[PBE] Ta₂S (space group P4/nmm): formation enthalpy = -0.58 eV/atom
[r2SCAN+rVV10] RuOCl₂F (space group P4₂/mnm): formation enthalpy = -1.10 eV/atom
[r2SCAN] AlLi₂BS₄ (space group I4̄): formation enthalpy = -1.18 eV/atom
[r2SCAN+rVV10] KYF4 (space group I41/amd): formation enthalpy = -4.02 eV/atom